Computed values

Sb<sub>2</sub>AlP<sub>2</sub>As in I4/mmm, tetragonal / N12-SX (remark: doubtful) / density of states within about 0.2 eV of the Fermi energy: 0.187 states/eV per atom
gamma-TiAl in P4/mmm, tetragonal, uniaxial strain ε = -1% along [001] / TPSS / density of states within about 0.2 eV of the Fermi energy: 0.884 states/eV per atom / Fermi-surface average of v<sub>F</sub>: 3.737 10⁵ m/s
TaNbMo<sub>2</sub> in Pmmm, orthorhombic / HSE06 / density of states within about 0.2 eV of the Fermi energy: 0.616 states/eV per atom / Fermi-surface average of v<sub>F</sub>: 7.213 10⁵ m/s
CaAuZn<sub>2</sub>Ga in I4mm, tetragonal / r2SCAN / density of states within about 0.2 eV of the Fermi energy: 0.437 states/eV per atom / shear modulus (VRH average): 19.88 GPa / isotropic Young's modulus in the Voigt–Reuss–Hill (VRH) scheme: 54.67 GPa / single-crystal elastic constant C11: 90.26 GPa / single-crystal elastic constant C12: 51.79 GPa / single-crystal elastic constant C13: 69.65 GPa
MnFe<sub>3</sub> in Pmma, orthorhombic, uniaxial ε_[100] = +4.5%, ε<sub>⊥</sub> = 0 / PBEsol / density of states within about 0.2 eV of the Fermi energy: 1.120 states/eV per atom / electron spin polarization in an energy window around E<sub>F</sub>: 49.44 % / largest atomic spin magnetic moment: 2.284 μ_B / E<sub>strained</sub> − E<sub>unstrained</sub>: 24.14 meV per atom / uniaxial stress (+ tensile, − compressive): 15.11 GPa
Pt<sub>2</sub>Al<sub>3</sub> in P-3m1, trigonal, uniaxial strain ε = -2% along [11-20] / HSE12s / density of states within about 0.2 eV of the Fermi energy: 0.150 states/eV per atom
Ti2MnRu3 in P4/mmm / mBEEF / density of states within about 0.2 eV of the Fermi energy: 0.644 states/eV per atom / electron spin polarization in an energy window around E<sub>F</sub>: 61.86 % / largest atomic spin magnetic moment: 3.593 μ_B
Ce2SnO in P4/nmm / PBEsol+SOC / density of states within about 0.2 eV of the Fermi energy: 3.679 states/eV per atom / largest atomic spin magnetic moment: 0.707 μ_B / largest orbital moment magnitude on any atom: 0.718 μ_B
RuCo<sub>4</sub>Al<sub>5</sub> in Cmmm, orthorhombic / LDA / density of states within about 0.2 eV of the Fermi energy: 0.299 states/eV per atom
Co3Al2B2 in Cmmm / HISS / density of states within about 0.2 eV of the Fermi energy: 0.345 states/eV per atom
HfTiV<sub>2</sub>N<sub>4</sub> in Pmm2, orthorhombic, uniaxial strain ε = +0.8% along [001] / r2SCAN / density of states within about 0.2 eV of the Fermi energy: 0.591 states/eV per atom / E<sub>strained</sub> − E<sub>unstrained</sub>: 0.794 meV per atom / uniaxial stress (+ tensile, − compressive): 3.259 GPa
Nb3Pd in Pm-3n / PBEsol / density of states within about 0.2 eV of the Fermi energy: 1.173 states/eV per atom / shear modulus (VRH average): 75.98 GPa / isotropic Young's modulus in the Voigt–Reuss–Hill (VRH) scheme: 202.5 GPa / single-crystal elastic constant C11: 366.5 GPa / single-crystal elastic constant C12: 119.6 GPa / single-crystal elastic constant C44: 54.31 GPa
Cr<sub>2</sub>Mn<sub>3</sub>Al in P4/mmm, tetragonal, under 5 GPa / PBEsol / density of states within about 0.2 eV of the Fermi energy: 0.693 states/eV per atom
Pd5Au in P4/mmm / HSE06 / density of states within about 0.2 eV of the Fermi energy: 0.966 states/eV per atom / shear modulus (VRH average): 33.34 GPa / isotropic Young's modulus in the Voigt–Reuss–Hill (VRH) scheme: 93.87 GPa / single-crystal elastic constant C11: 248.0 GPa / single-crystal elastic constant C12: 98.85 GPa / single-crystal elastic constant C13: 162.8 GPa
Ag<sub>5</sub>Pt<sub>4</sub>Ni in Pmmm, orthorhombic, using the Co<sub>5</sub>Pt<sub>4</sub>Ni cell parameters / LDA / density of states within about 0.2 eV of the Fermi energy: 0.728 states/eV per atom
ε-Co<sub>3</sub>N / vdW-DF2 / density of states within about 0.2 eV of the Fermi energy: 1.300 states/eV per atom / electron spin polarization in an energy window around E<sub>F</sub>: -35.83 % / largest atomic spin magnetic moment: 0.706 μ_B
MoOBr<sub>2</sub> in C2/m, monoclinic / SG4 / density of states within about 0.2 eV of the Fermi energy: 0.395 states/eV per atom
Fe5SbAs3 in Imm2, +6.75% shear strain between [001] and [100] / r2SCAN / density of states within about 0.2 eV of the Fermi energy: 0.623 states/eV per atom / electron spin polarization in an energy window around E<sub>F</sub>: -40.77 % / largest atomic spin magnetic moment: 2.880 μ_B / E<sub>strained</sub> − E<sub>unstrained</sub>: 8.796 meV per atom / stress in shear: 2.703 GPa
HfZrNbSb in I4/mmm, tetragonal, using the ZrTiNbSb cell parameters / HISS / density of states within about 0.2 eV of the Fermi energy: 0.373 states/eV per atom
Fe<sub>4</sub>RhPd<sub>2</sub>Ni in P4/mmm, tetragonal / OFR2 / density of states within about 0.2 eV of the Fermi energy: 0.731 states/eV per atom / electron spin polarization in an energy window around E<sub>F</sub>: -44.02 % / largest atomic spin magnetic moment: 2.866 μ_B
PtSi in C2/m / PBEsol / density of states within about 0.2 eV of the Fermi energy: 0.297 states/eV per atom / shear modulus (VRH average): 31.30 GPa / isotropic Young's modulus in the Voigt–Reuss–Hill (VRH) scheme: 88.75 GPa / ν (Hill average): 0.418 / polycrystalline P-wave velocity: 4.313 km/s / transverse acoustic velocity v<sub>T</sub> in polycrystalline form: 1.621 km/s
Hf<sub>4</sub>Si<sub>2</sub>CN in P-3m1, trigonal / PBEsol / density of states within about 0.2 eV of the Fermi energy: 0.330 states/eV per atom / shear modulus (VRH average): 113.6 GPa / isotropic Young's modulus in the Voigt–Reuss–Hill (VRH) scheme: 282.0 GPa / single-crystal elastic constant C11: 299.1 GPa / single-crystal elastic constant C12: 98.11 GPa / single-crystal elastic constant C13: 131.2 GPa
Ti<sub>4</sub>WC<sub>4</sub>N in R-3m, rhombohedral / HSE06 / density of states within about 0.2 eV of the Fermi energy: 0.252 states/eV per atom
SnTiS<sub>3</sub>Te in P3m1, trigonal / rev-vdW-DF2 / density of states within about 0.2 eV of the Fermi energy: 0.640 states/eV per atom
TaAsS in P4/nmm / SCAN / density of states within about 0.2 eV of the Fermi energy: 0.656 states/eV per atom
ZnAuSb in P63mc, +1.5% biaxial strain in the (0001) plane / r2SCAN / density of states within about 0.2 eV of the Fermi energy: 0.310 states/eV per atom
IrPt<sub>4</sub>Al<sub>5</sub> in P4/mmm, tetragonal / HSEsol / density of states within about 0.2 eV of the Fermi energy: 0.311 states/eV per atom
Ge<sub>3</sub>Si<sub>4</sub>C<sub>3</sub> in R3m, rhombohedral, under 3 GPa / PBEsol / density of states within about 0.2 eV of the Fermi energy: 0.186 states/eV per atom
Ta<sub>2</sub>Mo<sub>5</sub> in R-3m, rhombohedral, (10-10) plane strained biaxially by +1% / PBEsol / density of states within about 0.2 eV of the Fermi energy: 0.470 states/eV per atom / E<sub>strained</sub> − E<sub>unstrained</sub>: 3.822 meV per atom / mean in-plane stress σ<sub>∥</sub> (positive = tensile): 4.024 GPa
Ru2Ni in Cmcm / AM05 / density of states within about 0.2 eV of the Fermi energy: 1.117 states/eV per atom
Y2MnCo3 in R-3m / PBEsol / density of states within about 0.2 eV of the Fermi energy: 1.006 states/eV per atom / electron spin polarization in an energy window around E<sub>F</sub>: -9.19 % / largest atomic spin magnetic moment: 2.336 μ_B / E<sub>MCA</sub> (positive: easy axis, negative: easy plane): -0.042 meV per atom / magnetocrystalline anisotropy energy density (positive for an easy axis): -0.452 MJ/m³ / element-resolved orbital moment for the most magnetic element: 0.003 μ_B
LaCuAg<sub>3</sub>Si<sub>2</sub> in Amm2, orthorhombic, (001) biaxial strain, ε<sub>∥</sub> = +3%, ε<sub>⊥</sub> = 0 / PBEsol / density of states within about 0.2 eV of the Fermi energy: 0.348 states/eV per atom / mean in-plane stress σ<sub>∥</sub> (positive = tensile): 5.925 GPa